Computed values

crystal, space group, case, theory, result
Co4NiCu3, R-3m, "neutral Ni-on-Cu antisite, 32-atom cell", DFT-PBEsol, density of states N(E) averaged over approximately E_F ± 0.4 eV 1.109 states/eV per atom; spin polarization near E_F -66.53 %; net spin magnetisation per cell 27.94 Bohr magnetons; max. atomic spin moment m_s 1.639 Bohr magnetons
Sn₃CdPb₃Te₇, "P1, triclinic", -, DFT-PBEsol, calculated energy of the lowest unoccupied state relative to the highest occupied state 0.134 eV